Compound & Space group & Method & ΔH$_{mix}$ relative to Sr$_3$BaHF$_7$ (Amm2) and Pb$_3$BaHF$_7$ (Amm2) [meV/atom] \\
\hline
orthorhombic SrPb$_2$BaHF$_7$ & Amm2, orthorhombic & GGA-PBEsol & -14.84 \\